First-principles data

Sr$_2$RaO$_3$ [No. 164] / r²SCAN / density-of-states mass of conduction electrons 1.3 m_e / effective density of states at the conduction band edge at room temperature 3.7e+19 cm^-3 / energy of the next conduction band above the lowest one 1.97 eV / effective mass (holes) 3.0 m_e / hole density-of-states effective mass 6.9 m_e / effective density of states for holes at room temperature 4.5e+20 cm^-3
Rh$_5$MnSc$_4$ [No. 123] / r²SCAN / compression modulus 154 GPa